otherwise uncovered (001) face of silicon in its 2×1 reconstruction, band of the Ge-Cl stretch of Cl bonded to Ge (one mode per cell) at the reacting site before the step Cl* + H* → HCl(g) (at neighbouring atoms of two dimers in one row (Ge-Cl and Ge-H)), 2.4 nm² supercell / PBEsol / mean length of the stretching bonds 2.203 Å